Simulation summary

Formula, Symmetry, System, Method, Remark, Result, expt.
In3NP2, "Imm2, #44", -, r2SCAN, -, elastic Debye temperature 320.9 K, -
SnZnAg2S4, "I-4, #82", -, HSE06, -, lattice constant a 5.838 Å; lattice constant c 10.94 Å; density 4.705 g/cm³; mean distance to the nearest neighbour 2.418 Å; shortest distance from Sn to its first shell of neighbours 2.410 Å; longest distance from Sn to its first shell of neighbours 2.410 Å, "a = 5.786, c = 10.829 Å (pirquitasite, natural mineral), density 4.822 g/cm³ (pirquitasite, X-ray density, natural mineral)"
Sc3RhIn3Si2, P-62m, -, PET-OMAD-S (machine-learned potential), -, volume 18.9 Å³/atom, -
InRhIrTi, "I-4m2, #119", -, LDA, -, energy of formation -0.66 eV/atom, -
CsRbZnS, F-43m, -, PBEsol, -, computed smallest direct gap 1.919 eV, -
WMoSn, I4/mmm, +0.5% biaxial strain in the (001) plane, PBEsol, -, lowest optical phonon at the zone centre (negative if imaginary) 62.25 cm⁻¹, -
Si5C, "P3m1, #156", same cell size and shape as Ge5C, PBEsol, without LO-TO splitting, top optical phonon 658 cm-1, -
Nb2TaTi, "F-43m, #216", -, PET-OMat-S (machine-learned potential), -, volume 18.0 Å³/atom, -
V8WMn3, "P-4m2, #115", -, r2SCAN, doubtful, net moment 0.41 μB/atom, -
AgNa3Cl3Br, "Pm-3m, #221", -, PBEsol, -, mean electron mass 0.33 m_e, -
CdTi2, "P63/mmc, #194", -, WC, -, density of states within about 0.2 eV of the Fermi level 1.278 states/eV per atom; spin polarisation near the Fermi level -24.97 %; largest spin moment on one atom 0.616 μB, -
wolframite-type NiMoO4, P2/c, -3% biaxial strain in the (001) plane, PBEsol+SOC, not the ground state, net moment 0.33 μB/atom, -
CdBaOSe, "P63mc, #186", (0001) in-plane biaxial strain of -0.75%, DD-PBE0, -, computed band gap 2.97 eV, -
Al2ZnO4 spinel, -, -, HSE06, -, computed band gap 5.98 eV, -
CdZn4Te5, Imm2, -, PBEsol, -, volume 29.1 Å³/atom, -
AuRu2Y3, "P4/mmm, #123", -1.5% uniaxial deformation along [100], PET-OMAD-S (machine-learned potential), -, lowest optical phonon at the zone centre (negative if imaginary) 57.66 cm⁻¹, -